F4̄3m GaP(110) on top of P4̄3m Cu₃NbS₄(110)
functional: r2SCAN+rVV10
work of separation: 0.759 J/m²
shortest distance across: 2.21 Å
interface dipole: -1.28 eV

Fm3̄m Al(100) on top of P6₃/mmc PdTe(101̄0)
functional: r2SCAN+rVV10
work of separation: 1.87 J/m²
shortest distance across: 2.45 Å
contact potential: -0.630 eV

Pm3̄m KZnF₃(100) on top of Pm3̄m SrTiO₃(100)
functional: r2SCAN+rVV10
work of separation: 1.94 J/m²
shortest distance across: 1.97 Å
interface dipole: 1.61 eV

P3̄m1 MgI₂(0001) on top of Fm3̄m Li₂Se(111)
functional: r2SCAN+rVV10
work of separation: 0.231 J/m²
shortest distance across: 2.99 Å
interface dipole: -0.354 eV

Fm3̄m HfC(100) on top of P6̄2m Pd₂Si(0001)
functional: r2SCAN+rVV10
work of separation: 2.77 J/m²
shortest distance across: 1.88 Å
contact potential: -0.430 eV

P6/mmm ZrB₂(101̄1) on top of F4̄3m AlSb(110)
functional: r2SCAN+rVV10
remark: this method failed a lab check: work of separation
work of separation: 1.73 J/m²

W(110) on C-ended W2C(110) (ζ-Fe2N structure)
functional: r2SCAN+rVV10
work of separation: 4.45 J/m²
work of adhesion (at most twice the metal's surface energy): 4.45 J/m²
contact angle: 82.1 degrees
spacing: 1.45 Å

ZrTe (2L)
functional: r2SCAN+rVV10
remark: this method failed a lab check: work of separation
work of separation: 0.489 J/m²

Ir(111) in contact with HfO₂(210) (polar orthorhombic hafnia structure)
functional: r2SCAN+rVV10
remark: this method failed a lab check: a work of adhesion's change between two substrates
work of separation: 1.51 J/m²
work of adhesion (at most twice the metal's surface energy): 1.51 J/m²
contact angle: 119 degrees

F-43m CuCl(110) on R-3m Sr3V2O8(01-12)
functional: r2SCAN+rVV10
work of separation: 0.815 J/m²
shortest distance across: 1.82 Å
interface dipole: 1.61 eV

P4₂/mnm MgSb₂O₆(100) on top of P4₂/mnm ZnF₂(100)
functional: r2SCAN+rVV10
work of separation: 2.30 J/m²
shortest distance across: 1.92 Å
interface dipole: 0.344 eV

P63/mmc La(0001) on F-43m BAs(111)A, fit 3
functional: r2SCAN+rVV10
remark: this method failed a lab check: work of separation
work of separation: 3.44 J/m²

P4/nmm SnO(001) on top of Fm3̄m MgO(100)
functional: r2SCAN+rVV10
work of separation: 0.287 J/m²
shortest distance across: 3.51 Å
interface dipole: -0.00482 eV

Cmce Ba₅Sb₄(001) on top of I4/mmm Rb₂CaH₄(001)
functional: r2SCAN+rVV10
work of separation: 0.386 J/m²
shortest distance across: 2.72 Å
interface dipole: 0.329 eV

P3̄m1 MgO₂H₂(0001) on top of R3̄m RbLaO₂(0001)
functional: r2SCAN+rVV10
work of separation: 0.180 J/m²
shortest distance across: 2.46 Å
interface dipole: -0.529 eV

P6₃/m Si₃N₄(101̄0) on top of P4₂/mnm ZnF₂(100)
functional: r2SCAN+rVV10
work of separation: 1.51 J/m²
shortest distance across: 1.61 Å
interface dipole: -1.63 eV